First-principles data

amorphous In-Zn oxide (In:Zn = 1:3), O atom (bonded to 4 Zn; 3.06 Å from the defect) at interstitial H (charge -1; as H on metal; nearest metals Zn at 1.6 Å, Zn at 1.7 Å, Zn at 2.0 Å, Zn at 2.6 Å and Zn at 3.4 Å)
functional: r2SCAN
remark: such values missed their lab check; a learned potential made the glass; usually not the lowest form at this charge
¹⁷O quadrupolar coupling constant C_Q: 2.69 MHz
quadrupolar asymmetry parameter ηQ: 0.32